Computed values

cubic Ca<sub>3</sub>Cl<sub>3</sub>P
functional: r²SCAN+rVV10
vibrational Helmholtz free energy at 50 K: 32 meV atom⁻¹
vibrational Helmholtz free energy at 100 K: 28 meV atom⁻¹
vibrational Helmholtz free energy at 200 K: 10 meV atom⁻¹
vibrational Helmholtz free energy at 298 K: -19 meV atom⁻¹
vibrational Helmholtz free energy at 600 K: -151 meV atom⁻¹
vibrational Helmholtz free energy at 1000 K: -385 meV atom⁻¹

Br<sub>12</sub>Ca<sub>5</sub>Ge (C2/m, monoclinic)
functional: r²SCAN+rVV10
vibrational Helmholtz free energy at 50 K: 21 meV atom⁻¹
vibrational Helmholtz free energy at 100 K: 14 meV atom⁻¹
vibrational Helmholtz free energy at 200 K: -13 meV atom⁻¹
vibrational Helmholtz free energy at 298 K: -52 meV atom⁻¹
vibrational Helmholtz free energy at 600 K: -216 meV atom⁻¹
vibrational Helmholtz free energy at 1000 K: -493 meV atom⁻¹